First-principles data

DFT-r2SCAN predicts that BaRhCuZn [R3m] has a C11 of 128 GPa, a C12 of 57.3 GPa, a C13 of 24.6 GPa, a C33 of 94.7 GPa, a C44 of 10.4 GPa and a C14 of 0.2 GPa. DFT-r2SCAN gives KSm(SO4)2·H2O [P21/c] a distance between the nearest hydrogen and oxygen atoms of 0.97 Å, a distance between the nearest sulfur and oxygen atoms of 1.47 Å, a distance between the nearest samarium and oxygen atoms of 2.36 Å and a distance between the nearest potassium and oxygen atoms of 2.78 Å. DFT-r2SCAN gives CeRuAl [Pnma] an average imaginary part of the interband relative permittivity (800–2500 nm) of 40. DFT-r2SCAN predicts that CaEuAu$_{2}$Ge$_{2}$ [Imm2] has an absolute value of eQV_zz/h at the europium nucleus of 62.1 MHz, a max. NQR freq. (Eu) of 18.6 MHz, an EFG tensor eigenvalue V$_{zz}$ for Ge of 6.90 ×10²¹ V/m², an EFG asymmetry parameter η at the Ge site of 0.12, an absolute value of eQV_zz/h at the germanium nucleus of 32.7 MHz and a max. NQR freq. (Ge) of 5.45 MHz. DFT-r2SCAN gives BaMg$_{2}$(PO$_{4}$)$_{2}$ [P-3] an average electron effective mass of 0.54 m0. DFT-r2SCAN predicts that MnFePd$_{6}$ [P4/mmm] has a 3d orbital population per Mn atom (occupied states) of 5.4, a barycentre of the filled part of the Mn 3d band referenced to the Fermi energy of -2.85 eV, a 3d orbital population per Fe atom (occupied states) of 6.3, a barycentre of the filled part of the Fe 3d band referenced to the Fermi energy of -3.94 eV, a 4d orbital population per Pd atom (occupied states) of 9.3 and a barycentre of the filled part of the Pd 4d band referenced to the Fermi energy of -2.81 eV. DFT-r2SCAN predicts that Y$_{2}$RhSe [Cmcm] has a mean Bader charge on yttrium atoms of 1.69 e, a mean Bader charge on rhodium atoms of -1.88 e and a mean Bader charge on selenium atoms of -1.51 e. r2SCAN+U predicts that Ba$_{3}$MnRu$_{2}$O$_{9}$ [P-3m1] has a 2p orbital population per O atom (occupied states) of 5.1 and a VBM-referenced center of mass of the occupied O 2p partial DOS of -2.95 eV. r2SCAN+U shifted to the HSE06 gap gives BiCoTeO$_{6}$ [P-31c] a refractive index in the long-wavelength limit of 2.24, a high-frequency dielectric constant of 5.02, an optical constant n at 589 nm of 2.34, an optical birefringence (λ → ∞) of 0.039, a birefringence Δn at 589 nm of 0.044 and an Abbe's number of 17. DFT-r2SCAN gives Rb$_{3}$LiPtO$_{4}$ [C2/c] an E(VB) − E(VB−1) in the spin channel of the valence-band maximum of 0.12 eV. DFT-HSE06 predicts that Ge3AsP2 [C2/m] has a calculated bandgap energy of 1.1 eV. DFT-r2SCAN predicts that Ca2MgPt2 [Immm] has a N_3d(E$_{F}$) of Ca in states/(eV·Ca atom) of 0.34 and a N_5d(E$_{F}$) of Pt in states/(eV·Pt atom) of 0.14. DFT-r2SCAN predicts that Ce2Hf2O5S2 [I4/mmm] has a 300 K effective density of valence-band states N$_{V}$ of 1.3e+20 per cm³, an E(VB) − E(VB−1) in the spin channel of the valence-band maximum of 0.01 eV and an absolute energy difference between the majority- and minority-spin VBMs of 2.04 eV. DFT-r2SCAN predicts that Lu2CuB4O10 [P21/c] has an average electron effective mass of 16.00 m0. DFT-r2SCAN predicts that Rb4AgCd3F12 [Im-3m] has a net magnetization of 0.0 μ_B/atom. DFT-r2SCAN gives Sc$_{5}$PtCu$_{2}$ [I4/mcm] a plasma frequency of 2.15 eV, a square root of the mean-square Fermi velocity of 1.78 ×10⁵ m/s, a ρ$_{0}$ × λ of 20.8 ×10⁻¹⁶ Ω m², a minimum plasma frequency of 1.42 eV, a largest intraband plasma frequency of 2.43 eV and a ρλ product along the best axis of 16.6 ×10⁻¹⁶ Ω m².